First-principles data

When a recoil event initiated on the nitrogen sublattice of Si2N2O (sinoite phase, lattice parameters c < b < a, knock-on atom bound to 3 Si, supercell of 200 atoms at 0 K, launched roughly 3° off the stretching direction of one of its bonds, 60° from head-on toward a bonded neighbour, 14° from the c axis, N atom 2.5 Å ahead and 1.1 Å off the launch line) is calculated with r2SCAN molecular dynamics, the max. KE of any other atom (E_PKA = 11.9 eV) is 1.5 eV, the max. KE of any other atom (E_PKA = 14.3 eV) is 1.2 eV, the max. KE of any other atom (E_PKA = 15.7 eV) is 1.2 eV and the max. KE of any other atom (E_PKA = 17.2 eV) is 2.0 eV.

When a recoil event initiated on the indium sublattice of cubic InP (F-43m) (144-atom simulation box at 0 K, 4 bonded P neighbours, impulse along [0.27 -0.77 1] at 48° to the direction towards one of them, In atom 4.0 Å forward along the recoil axis and 1.0 Å off it) is calculated with r2SCAN molecular dynamics, the max. KE of any other atom (E_PKA = 6.91 eV) is 0.8 eV, the max. KE of any other atom (E_PKA = 8.29 eV) is 1.1 eV, the max. KE of any other atom (E_PKA = 9.95 eV) is 1.4 eV, the max. KE of any other atom (E_PKA = 11.9 eV) is 1.8 eV, the max. KE of any other atom (E_PKA = 14.3 eV) is 2.2 eV and the max. KE of any other atom (E_PKA = 15.7 eV) is 2.5 eV.